formula & space group & system & theory & remark & result \\
\hline
NiSi2 & - & A step (close-packed, with a square microfacet) on the (111) surface, fluorite structure, unreconstructed, terrace ending in a whole Si-Ni-Si layer, one layer high, from the vicinal (335) surface with terraces 12.1 Å wide, second lowest-energy edge termination in PBEsol at midway chemical potentials, whose least coordinated atom is Si with 5 neighbours, with 1 more Si atom per period than the crystal and its terraces would have, for the Si atom with 7 neighbours within 2.80 Å & DFT (PBEsol) & - & z − z$_{bulk}$ (z along the outward normal of the vicinal surface) 0.00 Å; average relative bond-length change Δd/d$_{bulk}$ -1.2 % \\
ruthenium aluminide (RuAl) & No. 221 & step running parallel to [010] on Al-terminated (100) terraces, unreconstructed, one layer high, from the vicinal (301) surface with terraces 8.9 Å wide, second lowest-energy edge termination in PBEsol at midway chemical potentials, whose least coordinated atom is Al with 8 neighbours, with 0.5 fewer Al atoms per period than the crystal and its terraces would have, mean over the Ru atoms with 13 neighbours within 3.09 Å & DFT (PBEsol) & - & z − z$_{bulk}$ (z along the outward normal of the vicinal surface) 0.06 Å; average relative bond-length change Δd/d$_{bulk}$ -0.4 %; centroid of the occupied d-projected DOS with respect to E$_F$ -2.33 eV \\
nickel monoaluminide (NiAl) & No. 221 & (310)-oriented surface, 15.4 Å thick slab, relaxed (1×1) surface cell, cleaved between planes 0.90 Å apart, both surfaces terminated by Ni and Al, topmost Al atom & DFT (r2SCAN) & r2SCAN probably overstates the clean faces' magnetism & vertical shift from the bulk lattice site (positive towards the vacuum) -0.06 Å; in-plane displacement from the bulk position 0.11 Å; q$_{Bader}$ 1.22 e; shortest Al-Ni interatomic distance 2.388 Å \\
molybdenum (Mo) & No. 229 & step along the [0-11] direction, of the type produced by an offcut toward (100), on the (211)-oriented surface, average over 12-fold coordinated Mo atoms (neighbors within 3.25 Å) on the stepped (12 5 5) surface with 15.3 Å wide terraces and unreconstructed single-layer steps & DFT (PBEsol) & - & z − z$_{bulk}$ (z along the outward normal of the vicinal surface) 0.02 Å; average relative bond-length change Δd/d$_{bulk}$ -0.9 %; centroid of the occupied d-projected DOS with respect to E$_F$ -2.59 eV \\